When gaseous NFCl (name: chlorofluoronitrogen) is calculated with PBE0-D3(BJ)//ωB97X-D3(BJ) (remark: not checked against measurements; a ground state's spin is unsure), the adiabatic EA with the anion optimized to a complex of weakly interacting fragments is 1.59 eV and the anion vertical detachment energy (anion consists of loosely bound fragments) is 3.56 eV.
We ran B2GP-PLYP-D3(BJ)//ωB97X-D3(BJ) on gaseous CF3COOH (name: trifluoroacetic acid) (remark: the ion is at best metastable) and found that its adiabatic electron affinity is -0.05 eV.
When gaseous TaO(OMe)3 (name: trimethoxooxotantalum) is calculated with ωB97M-V//ωB97X-D3(BJ) (remark: not checked against measurements; the ion is at best metastable), the adiabatic electron affinity is -0.25 eV and the first VDE of the corresponding monoanion is 1.38 eV.
We ran ωB97M-V//ωB97X-D3(BJ) on gaseous AlCl2(C2H4) (name: dichloro(ethylene)aluminium) (remark: not checked against measurements) and found that its adiabatic electron affinity is 2.12 eV.